Computed values

initially adsorbate-free Al(111) slab with Cl added at an areal density of 14.5 nm⁻², recoil ejection of Cl from the surface, kick along the outward normal to the Cl atom, which has 1 Cl-Al bond to the surface and is outermost, 0.83 nm² cell at 0 K / r2SCAN (remark: this method missed its lab check on differences between elements' cohesive energies) / unrelaxed removal energy of neutral Cl (all atoms fixed): 5.01 eV
amorphous Ga-Zn oxide (Ga:Zn = 1:1), Ga atom (neighbours O at 1.81, 1.81, 1.84 and 1.87 Å; nearest metal Zn at 2.81 Å), defect-free, quenched sample 8 / r²SCAN ΔSCF (remark: not checked against measurements; a learned potential made the glass) / ΔBE(Ga 2p) relative to the Ga mean in the defect-free film: -0.11 eV
amorphous HfO₂ film on amorphous In₂O₃, In vacancy with added 3 H (charge 0; 3.4 Å into the amorphous In2O3 from the interface; nearest its centre are H at 0.6 Å, O at 1.4 Å and H at 1.8 Å) in a stack / PBEsol on HSE06 geometries (remark: atoms' shifts narrowly missed their lab check; one small model of the interface; includes a wider rearrangement of the stack) / defect-induced initial-state O 1s CLS of a single atom at 1.4 Å from the centre of the defect: 0.69 eV / defect-induced initial-state O 1s CLS of a single atom at 2.0 Å from the centre of the defect: -0.18 eV / defect-induced O 1s BE shift without final-state effects (one atom 2.3 Å from the defect center, lower signed value of the 2 site types there): -0.03 eV / initial-state O 1s core-electron binding energy shift (ΔCEBE) induced by the defect on one atom lying 2.3 Å from its centre, the higher in value of 2 classes at that radius: 0.80 eV / defect-induced initial-state O 1s CLS of a single atom at 2.7 Å from the centre of the defect: 0.87 eV / defect-induced initial-state In 3d CLS of a single atom at 2.8 Å from the centre of the defect: 0.01 eV
zircon-type ZrSiO₄, oxygen–zirconium divacancy (Va_{O}–Va_{Zr}), charge 0 / r2SCAN (remark: such values missed their lab check) / initial-state O 1s core-level binding energy shift relative to the pristine crystal for an atom 3.5 Å from the defect center: 0.55 eV / initial-state O 1s core-level binding energy shift relative to the pristine crystal for an atom 5.2 Å from the defect center: 1.09 eV